H-terminated Si(111) (one H per surface Si atom), etch step (*Si)3Si• + SF6(g) → (*Si)3SiF + SF5(g) (the dangling bond taking F from SF6), 1.15 nm² cell
functional: rev-vdW-DF2//r²SCAN+rVV10
remark: not checked against measurements
adsorption energy before reaction (negative if bound): -0.18 eV
reaction energy (from the separated reactants to the separated products): -1.65 eV
reaction energy (from the separated reactants to the adsorbed products, before desorption): -1.94 eV
desorption energy of the gaseous product: 0.28 eV

α-cristobalite SiO₂(101) at a single-silanol coverage of 4.9 groups/nm², etch step (*NH)2(*O)SiF + H2O(g) → (*NH)2SiF(OH) + *OH (H2O breaking the Si-O back bond; NH in place of two of the site's O neighbours), 1.63 nm² cell
functional: HSE06-D3(BJ)//r²SCAN+rVV10 with a CCSD(T) cluster correction
remark: not checked against measurements
adsorption energy before reaction (negative if bound): -0.65 eV
reaction energy (from the separated reactants to the product): 0.29 eV